Q: What does GGA-PBEsol give for Ba2Au6AlTl5 (space group Pm)?
A: The density of states within about 0.4 eV of the Fermi level is 0.386 states/eV per atom.

Q: What does GGA-PBEsol give for monoclinic La<sub>4</sub>ZnCd<sub>2</sub>HgSi<sub>4</sub> (space group C2) (at 6 GPa)?
A: The density of states within about 0.4 eV of the Fermi level is 0.622 states/eV per atom.